Calculated properties

AlH(N(CH3)3)* → AlH* + N(CH3)3* on the Al-terminated NiAl(100) surface by harmonic transition-state theory on optB88-vdW//rev-vdW-DF2 (remark: the same calculation in rev-vdW-DF2 missed its lab check on barriers; only an estimate, as no saddle converged) -> log10(kf/s⁻¹) at 200 °C 5.0, log10(kf/s⁻¹) at 300 °C 6.4, log10(kf/s⁻¹) at 400 °C 7.5, log10 of the backward rate constant in site⁻¹ s⁻¹ at 300 °C and unit coverages 5.3